Simulation summary

| Crystal | Case | Functional | Remark | Formation energy relative to the H-passivated site (q = 0) [eV] | Formation energy relative to the H-passivated site (q = -1) [eV] |
|---|---|---|---|---|---|
| Si dangling bond backed by two O and one Si near the SiO2/Si(001) interface (model 2) | depth 0.9 Å in a-SiO2 from interface 1, Fermi level at the Si valence-band maximum, referenced to H2 molecules | r2SCAN meta-GGA | one site in one model; a nearby site is lower; a lower state of another sort isn't counted; not checked against measurements | 1.42 | 2.47 |